Simulation summary

According to DFT (r2SCAN), the B-N pair (B_{N}–N_{B}) in hexagonal BN (experimental lattice constants, q = 0) (remark: such values missed their lab check) has a N 1s initial-state CLS (binding-energy scale, perfect-crystal reference) of one atom at a distance of 3.2 Å from the defect centre of -0.54 eV.
At the DFT (r2SCAN) level, the Cd-Ga pair (Cd_{Ga}–Ga_{i}) in GaN (gallium nitride) (q = +2) (remark: such values missed their lab check) shows a N 1s binding-energy shift from the defect-free crystal in the initial-state approximation (average of 2 atoms 1.9 Å from the defect center) of 1.31 eV, a N 1s initial-state CLS (binding-energy scale, perfect-crystal reference) of one atom at a distance of 2.4 Å from the defect centre of 0.95 eV, a N 1s initial-state CLS (binding-energy scale, perfect-crystal reference) of one atom at a distance of 2.6 Å from the defect centre of 0.27 eV, a N 1s initial-state CLS (binding-energy scale, perfect-crystal reference) of one atom at a distance of 3.1 Å from the defect centre of 1.43 eV and a N 1s binding-energy shift from the defect-free crystal in the initial-state approximation (average of 2 atoms 3.5 Å from the defect center) of 1.06 eV.
At the DFT (r2SCAN) level, Zr on Al's site next to a vacancy of Al in wurtzite AlN (P63mc) (charge -2) (remark: such values missed their lab check) shows a N 1s initial-state CLS (binding-energy scale, perfect-crystal reference) of one atom at a distance of 1.6 Å from the defect centre of -1.73 eV, a N 1s initial-state CLS (binding-energy scale, perfect-crystal reference) of one atom at a distance of 1.8 Å from the defect centre of -1.35 eV, a N 1s binding-energy shift from the defect-free crystal in the initial-state approximation (average of 2 atoms 2.7 Å from the defect center) of -0.81 eV, a N 1s binding-energy shift from the defect-free crystal in the initial-state approximation (average of 2 atoms 3.0 Å from the defect center) of -2.55 eV, a N 1s initial-state CLS (binding-energy scale, perfect-crystal reference) of one atom at a distance of 3.5 Å from the defect centre of -0.78 eV and a N 1s initial-state CLS (binding-energy scale, perfect-crystal reference) of one atom at a distance of 4.1 Å from the defect centre of -0.93 eV.
According to DFT (r2SCAN), the Hf-vacancy pair (Hf_{Si}–V_{N}) in β-Si3N4 (charge state -3, at the N site coordinated by 3 Si at 1.73–1.74 Å) (remark: such values missed their lab check) has a N 1s initial-state CLS (binding-energy scale, perfect-crystal reference) of one atom at a distance of 2.4 Å from the defect centre of -2.47 eV, a N 1s binding-energy shift from the defect-free crystal in the initial-state approximation (average of 2 atoms 2.5 Å from the defect center) of -2.41 eV, a N 1s binding-energy shift from the defect-free crystal in the initial-state approximation (average of 2 atoms 3.1 Å from the defect center) of -1.98 eV, a N 1s binding-energy shift from the defect-free crystal in the initial-state approximation (average of 2 atoms 3.3 Å from the defect center) of -1.66 eV and a N 1s binding-energy shift from the defect-free crystal in the initial-state approximation (average of 2 atoms 3.4 Å from the defect center) of -1.53 eV.